DFT results

When a (10-10) slab of hexagonal Li2IrSi3 (P63/mmc) is calculated with r²SCAN, the electron work function is 3.80 eV.

When a (103) slab of orthorhombic Sr2LaCu3O7 (Pmmm) is calculated with r²SCAN, the electron work function is 4.88 eV.

We ran r²SCAN on a (201) slab of orthorhombic MnRuSn (Pnma) and found that its electron work function is 4.09 eV.

When a (150) slab of orthorhombic BaAg8 (Cmcm) is calculated with r²SCAN, the electron work function is 3.64 eV.